Simulation summary

formula  space group  system  functional  result
zinc-blende BP  -  -  r2SCAN with the gap of HSE06, with independent particles  maximum principal long-wavelength index of refraction 2.83; effective single-oscillator energy 7.2 eV
Be4CdTe5  P-4m2  -  r2SCAN+rVV10, from the elastic constants  longitudinal sound velocity vl (polycrystalline average) 4.33 km/s; polycrystalline transverse sound velocity 2.47 km/s; Debye temperature θD calculated from elastic constants 279 K
Ga2CuHf10Sb5  Cm  element: Sb  r2SCAN+rVV10, harmonic  single-axis r.m.s. atomic displacement √⟨u²⟩ of Sb at T = 298 K (r2SCAN with van der Waals correction) 0.067 angstrom
CaTe2  Pa-3  -  DFT-r2SCAN  V/N 36 Å^3/atom
GaCuYSi (170)  Cmcm  -  DFT-r2SCAN  surface energy per unit area 1.4 J m⁻²
ordered HfTe0.75Se1.25  R3m  -  Boltzmann transport at a constant relaxation time (r2SCAN's bands fitted to HSE06's, with spin-orbit coupling)  Fermi surface complexity factor at 300 K for a hole concentration of 10²⁰ cm⁻³ 0.8
ScGeSbTe4  Pnma  -  r2SCAN+rVV10  lattice contribution to the thermal conductivity at 300 K, maximized over direction (Boltzmann equation, r2SCAN functional) 2.23 W m-1 K-1
Al17Ag12  I-43m  -  r2SCAN, from the Fermi surface  average plasma frequency 5.75 eV